Computed values

- alpha-Ca2P2O7: r2SCAN ε∞ (r2SCAN) 2.62
- Li2Si2O5 [Pbcn]: r2SCAN ε∞ (r2SCAN) 2.45